| formula | space group | system | functional | remark | result |
|---|---|---|---|---|---|
| In2 Ti3 | R-3m, no. 166 | (0001) face, 4.9 Å thick film | HSE12s | - | density of states within about 0.2 eV of the Fermi level 0.544 states/eV per atom; spin polarisation near the Fermi level 61.22 %; largest spin moment on one atom 1.409 μB |
| Ge1 Ru2 Si1 | Fm-3m, no. 225 | (110) face, 4.2 Å thick film | PBEsol | doubtful | density of states within about 0.2 eV of the Fermi level 0.971 states/eV per atom |
| Mg1 Sc1 Zr1 | I4mm, no. 107 | (110) face, 11.3 Å thick film | HSE06 | - | density of states within about 0.2 eV of the Fermi level 0.554 states/eV per atom |
| Al8 In1 | I4/mmm, no. 139 | (001) face, 6.0 Å thick film | HSE06 | doubtful | density of states within about 0.2 eV of the Fermi level 0.422 states/eV per atom |
| Ba1 Ga1 Pd1 Sr1 | R3m, no. 160 | (11-20) face, 6.7 Å thick film | PBEsol | - | density of states within about 0.2 eV of the Fermi level 0.973 states/eV per atom |
| Hf1 Se2 Ta1 Te2 | Cm, no. 8 | - | HSE03 | - | density of states within about 0.2 eV of the Fermi level 0.383 states/eV per atom |
| Nb8 Pd1 | - | (001) thin film, ≈14-Å-thick layer, film plane {110} in the underlying cubic frame, outermost Nb exchanged for Ta | LDA | - | density of states within about 0.2 eV of the Fermi level 1.016 states/eV per atom |
| C3 Nb2 Ta1 | P4/nmm, no. 129 | (100) face, 9.4 Å thick film | r2SCAN | - | density of states within about 0.2 eV of the Fermi level 0.319 states/eV per atom |
| In3 Te2 | R-3m, no. 166 | (11-20) face, 6.5 Å thick film | HISS | - | density of states within about 0.2 eV of the Fermi level 0.187 states/eV per atom |
| Si1 Ti5 | Cmmm, no. 65 | (100) face, 9.8 Å thick film | vdW-DF-cx | - | density of states within about 0.2 eV of the Fermi level 1.348 states/eV per atom |
| Ca1 In2 Ir4 Sn4 | I-42m, no. 121 | (001) face, 4.8 Å thick film | HSE06 | - | density of states within about 0.2 eV of the Fermi level 0.688 states/eV per atom |
| Ga1 Mg1 Pd1 | I4mm, no. 107 | - | r2SCAN | - | density of states within about 0.2 eV of the Fermi level 0.270 states/eV per atom; mean Fermi velocity 8.940 10⁵ m/s |
| Sn2 V1 | - | (0001) thin film, t ≈ 7 Å, outermost Sn atoms replaced with Al | PBEsol | doubtful | density of states within about 0.2 eV of the Fermi level 0.882 states/eV per atom; spin polarisation near the Fermi level 27.56 %; largest spin moment on one atom 2.369 μB |
| Ru1 Zr5 | C2/m, no. 12 | (100) face, 20.5 Å thick film | r2SCAN | - | density of states within about 0.2 eV of the Fermi level 1.162 states/eV per atom |
| Cr3Mn4 | I4/mmm | (101) surface, 8.2 Å film | HSE06 | - | density of states within about 0.2 eV of the Fermi level 0.669 states/eV per atom |
| In4 Ti5 | I4/mmm, no. 139 | (110) face, 7.1 Å thick film | LDA | - | density of states within about 0.2 eV of the Fermi level 1.378 states/eV per atom |
| Mo1 Ni5 | Cmmm, no. 65 | - | HSE06 | - | density of states within about 0.2 eV of the Fermi level 0.461 states/eV per atom |
| Ga2 Rh1 Sc3 | P4/mmm, no. 123 | (110) face, 4.6 Å thick film | optB88-vdW | - | density of states within about 0.2 eV of the Fermi level 1.152 states/eV per atom |
| La1 Mg1 Y1 | - | (100) thin film, t ≈ 8 Å, outermost Mg atoms replaced with Zn | PBEsol | - | density of states within about 0.2 eV of the Fermi level 1.573 states/eV per atom |
| Ba1 In1 Sn1 Zn2 | - | (100) thin film, ca. 9 Å thick, in the ordered crystal's own setting, outermost In sites occupied by Ag | HSE06 | - | density of states within about 0.2 eV of the Fermi level 0.348 states/eV per atom |
| Al1 Cu1 Mg2 | P4mm, no. 99 | (110) face, 8.5 Å thick film | r2SCAN | - | density of states within about 0.2 eV of the Fermi level 0.418 states/eV per atom |
| Mg1 Rh1 Ru1 Si1 | F-43m, no. 216 | (110) face, 8.4 Å thick film | BEEF-vdW | doubtful | density of states within about 0.2 eV of the Fermi level 0.582 states/eV per atom |
| C5 Hf1 Nb2 Ta2 | C2/m, no. 12 | (100) face, 10.6 Å thick film | MGGAC | - | density of states within about 0.2 eV of the Fermi level 0.342 states/eV per atom |
| Cl4 Cr1 Rb2 | I4/mmm, no. 139 | (001) face, 7.9 Å thick film | vdW-DF-cx | - | density of states within about 0.2 eV of the Fermi level 0.121 states/eV per atom; spin polarisation near the Fermi level 100 %; largest spin moment on one atom 3.656 μB |